Calculations on atomic silicon on the stepped (101̄5) surface of ruthenium (Si coverage 1.0 atoms/nm², lowest-energy site) with rev-vdW-DF2 (remark: this method missed its lab check on pure metals) yield an adsorption energy (Si taken from solid Si, negative if exothermic) of -2.06 eV.
Calculations on Al(N(CH3)2)3 adsorbed on Al-terminated θ-CuAl2(001) precovered with 6.6 I per nm² (1.83 nm² cell) with optB88-vdW//rev-vdW-DF2 (remark: the same calculation in rev-vdW-DF2 missed its lab check on clean surfaces; it binds differently on the clean surface) yield a change in adsorption energy from the clean surface (positive if weaker) of 1.82 eV.